- Er5NiPb3 (No. 193): r2SCAN Pb 6p electron count per atom (filled states) 3.1, occupied Pb 6p band centre relative to EF -2.29 eV
- C18H26 (P-1): r2SCAN+rVV10 C 2p electron count per atom (filled states) 3.2, occupied C 2p band center relative to the valence band maximum -5.51 eV, H 1s electron count per atom (filled states) 0.7, occupied H 1s band center relative to the valence band maximum -5.67 eV